Q: What does PET-OMat-S (machine-learned potential) give for PdAg₂Sn₄ (R3̄m)?
A: The lowest optical phonon at the zone centre (negative if imaginary) is 24.78 cm⁻¹.

Q: What does mBEEF give for SrCuO₆I (P3̄1m) (remark: doubtful: it includes the strain energy of another functional's geometry)?
A: The energy relative to the P312 order is 391.2 meV/atom.

Q: What does HSE06 give for Sc₄Tl₄Te₇Se (R3m)?
A: The calculated smallest direct gap is 0.940 eV.

Q: What does PBEsol+DMFT give for Co₂Pd₅Cu (I4/mmm)?
A: The largest lasting moment of a d shell in the paramagnet is 1.878 μB and the largest instantaneous moment of a d shell is 1.981 μB.

Task: estimate the PBEsol result for Mg₂HgC₃N₆ (C2/m).
Answer: lowest optical phonon at the zone centre (negative if imaginary) 80.63 cm⁻¹

Q: What does r2SCAN+rVV10 give for SiSb₂Te₄ (R3̄m) (ordering with R3̄m symmetry, 20% of pairs unlike)?
A: The density of states within about 0.4 eV of the Fermi level is 0.363 states/eV per atom and the energy relative to the R-3m order with 40% unlike pairs is 26.86 meV/atom.

Q: What does PET-OMat-S (machine-learned potential) give for La4Ni3PtO10 (P-1)?
A: The lowest optical phonon at the zone centre (negative if imaginary) is 58.84 cm⁻¹.

Q: What does r²SCAN give for FeCoPd₄Mn₁₀ (C2/m) (remark: doubtful: it relaxed to a cell whose proportions differ from the given one's by over 8%)?
A: The volume is 14 Å³ per atom.

Q: What does r²SCAN give for Fe10Si (C2/m) (no spin) (remark: doubtful: the cells may differ in a second way, such as a distortion that only some of them made, so their differences needn't come from the stated change)?
A: The volume is 10 Å³ per atom.

Task: estimate the SOGGA result for MgCrCo2B4 (Pmmm) (remark: doubtful: it includes the strain energy of another functional's geometry).
Answer: formation energy -0.4 eV per atom

Task: estimate the PBEsol result for FeMnPtAu₅ (Pmm2).
Answer: net magnetic moment 0.9 μB per atom

Task: estimate the rev-vdW-DF2 result for Hf₃VS₈ (R3̄m).
Answer: density 5.455 g/cm³, mean distance to the nearest neighbour 2.463 Å, lattice constant a 7.064 Å, lattice constant c 17.81 Å and mean distance from the S site to its 3 nearest neighbours 2.502 Å

Q: What does PBEsol give for RbAlP (C2/m)?
A: The mean electron effective mass is 0.42 electron masses.

Q: What does PBEsol give for Co2Ni3Pd3 (P2/m) (+2% uniaxial strain along [010])?
A: The volume is 12 Å³ per atom.

Q: What does r2SCAN+rVV10 give for TiNb₂ (P6₃/mmc)?
A: The density of states within about 0.4 eV of the Fermi level is 1.412 states/eV per atom.

Task: estimate the PBEsol result for Ru₃Ge (P6₃/mmc).
Answer: elastic constant C33 467.7 GPa, elastic constant C44 9.90 GPa, Poisson's ratio (Hill average) 0.461, longitudinal speed of sound in a polycrystal 5.191 km/s, transverse speed of sound in a polycrystal 1.400 km/s and elastic Debye temperature 199.4 K

Q: What does HSE06+D3(BJ) give for LiH4PCO3 (P21/c)?
A: The calculated smallest direct gap is 7.842 eV and the hole mass (harmonic mean over directions) is 3.840 m_e.

Task: estimate the HSE06 result for KNaCu₂TeSe (P3̄m1) (sheared by +5.4% between the [112̄0] and [11̄00] axes).
Answer: calculated smallest direct gap 0.628 eV

Task: estimate the SevenNet-l3i5 (machine-learned potential) result for PbAl2SnO6 (Amm2).
Answer: formation energy -2.0 eV per atom

Task: estimate the PET-MAD-S 1.6 (machine-learned potential) result for Ti₃Ta₇ (C2/m).
Answer: shear modulus (Hill average) 19.27 GPa, Young's modulus (Hill average) 55.06 GPa, Poisson's ratio (Hill average) 0.429, longitudinal speed of sound in a polycrystal 3.422 km/s, transverse speed of sound in a polycrystal 1.209 km/s and elastic Debye temperature 156.8 K

Task: estimate the SevenNet-l3i5 (machine-learned potential) result for Ga2SSeTe (Cm) (remark: without LO-TO splitting).
Answer: highest zone-center phonon frequency 295 cm⁻¹

Task: estimate the r2SCAN+D3(BJ) result for SrBi2S4 (R-3m).
Answer: calculated smallest direct gap 1.420 eV

Q: What does r2SCAN+rVV10 give for C₈H₇SbSe₂ (P2₁)?
A: The hole mass (harmonic mean over directions) is 1.902 m_e.

Q: What does PBEsol give for silver indium telluride (I4̄2d) ((100) in-plane biaxial strain of -0.5%) (remark: doubtful: the gap is so narrow that the bands may be crossed or inverted)?
A: The calculated smallest direct gap is 0.076 eV.
As measured, unstrained AgInTe2 (I-42d) has a smallest direct gap of 1.12 eV (300 K, absorption).